Within DFT (r2SCAN), Ga2Au7Sr2 (#12) is found to have a bare conduction-electron plasma energy Ep of 4.96 eV, a minimum unscreened ħω_p over polarizations of 3.27 eV, a −ε′/ε″ (633 nm) of 1.0, a solar energy absorption of an opaque layer of 30 %, a luminous transmittance T_lum for a 10 nm thin film of 39 % and a spectral width of the indefinite-permittivity range of 0.00 eV.

Within r2SCAN+rVV10, C10H8F3NO3S (P21) is found to have an absolute value of the nuclear quadrupole coupling constant of sulfur of 34.1 MHz and a highest S NQR frequency of 17.4 MHz.

Within r2SCAN+U, V2Rb3Cl2F5 (#139) is found to have a hole effective mass mh* in the (001) plane of 37 m_e.

Bi2RhMg2 (#141) was studied in r2SCAN+rVV10, where its zz component of the Mg electric-field-gradient tensor in its principal axis system equals -2.67 ×10²¹ V/m², its EFG asymmetry (Mg) equals 0.01, its absolute value of the nuclear quadrupole coupling constant of magnesium equals 12.9 MHz, its highest Mg NQR frequency equals 3.86 MHz, its zz component of the Rh electric-field-gradient tensor in its principal axis system equals 2.06 ×10²¹ V/m² and its EFG asymmetry (Rh) equals 0.00.

Within DFT (r2SCAN), LiCu(SO4)F (C2/c) is found to have an effective mass of electrons of 31.00 m_e.

Within r2SCAN+U, A-site-ordered perovskite Fe4Cu3LuO12 is found to have an average Bader volume per Lu atom of 11.7 Å³, an average Bader volume per Cu atom of 9.2 Å³, an average Bader volume per Fe atom of 7.2 Å³ and an average Bader volume per O atom of 10.9 Å³.

Within DFT (r2SCAN), Sc3RuAl3Si2 (P-62m) is found to have an ε2^inter(0.5 eV) of 21, an ε2^inter(0.75 eV) of 21, an ε2^inter(1 eV) of 27, an ε2^inter(1.25 eV) of 23, an ε2^inter(1.5 eV) of 20 and an ε2^inter(2 eV) of 21.

Within DFT (r2SCAN), RuMnLa (#74) is found to have a bare conduction-electron plasma energy Ep of 2.80 eV, a minimum unscreened ħω_p over polarizations of 2.10 eV, a position of the lowest plasmon resonance of 13.07 eV, a solar energy absorption of an opaque layer of 42 %, a luminous transmittance T_lum for a 10 nm thin film of 19 % and a spectral width of the indefinite-permittivity range of 0.00 eV.